Simulation summary

crystal; symmetry; method; calculated lowest direct bandgap [eV]
monoclinic CaBi2TcO6; P21/c; HSE06; 2.86